Task: estimate the r²SCAN+rVV10 result for NaZn<sub>2</sub>GaSe<sub>4</sub> (I-42m).
Answer: B<sub>0</sub> 53 GPa

Task: estimate the r²SCAN+U result for MgNiO<sub>2</sub> (R-3m).
Answer: B<sub>0</sub> 189 GPa

Task: estimate the r²SCAN result for YAu<sub>6</sub>Si<sub>2</sub> (P4/mmm).
Answer: B<sub>0</sub> 131 GPa

Task: estimate the r²SCAN result for TaNbO<sub>4</sub> (I4<sub>1</sub>).
Answer: B<sub>0</sub> 242 GPa

Task: estimate the r²SCAN result for MoRh<sub>16</sub>Pt<sub>7</sub> (Cm).
Answer: B<sub>0</sub> 280 GPa

Q: What does r²SCAN give for Na2CuO2 (Immm)?
A: The B<sub>0</sub> is 74 GPa.

Task: estimate the r²SCAN+rVV10 result for Ag<sub>2</sub>C<sub>6</sub>H<sub>3</sub>O<sub>4</sub>SBr·H<sub>2</sub>O (P2<sub>1</sub>/c).
Answer: B<sub>0</sub> 28 GPa

Q: What does r²SCAN give for Nb<sub>4</sub>NiSn<sub>2</sub> (I4/mcm)?
A: The B<sub>0</sub> is 115 GPa.

Task: estimate the r²SCAN+rVV10 result for La<sub>9</sub>As<sub>5</sub>O<sub>5</sub> (P4/n).
Answer: B<sub>0</sub> 80 GPa

Q: What does r²SCAN+U give for Sr<sub>16</sub>YCo<sub>7</sub>Nb<sub>8</sub>O<sub>48</sub> (Fm-3m)?
A: The B<sub>0</sub> is 180 GPa.

Task: estimate the r²SCAN result for HfFeAs (Pnma).
Answer: B<sub>0</sub> 146 GPa

Task: estimate the r²SCAN result for Ba<sub>4</sub>(CN<sub>2</sub>)N<sub>2</sub> (Pnma).
Answer: B<sub>0</sub> 40 GPa

Q: What does r²SCAN+rVV10 give for PbSn<sub>2</sub>Te<sub>3</sub> (P-3m1)?
A: The B<sub>0</sub> is 46 GPa.

Q: What does r²SCAN give for Sc<sub>6</sub>Ga<sub>2</sub>O (Fm-3m)?
A: The B<sub>0</sub> is 86 GPa.

Q: What does r²SCAN+rVV10 give for zinc-blende GaBi (F-43m)?
A: The B<sub>0</sub> is 45 GPa.

Q: What does r²SCAN give for ZrSbH (P-6m2)?
A: The B<sub>0</sub> is 113 GPa.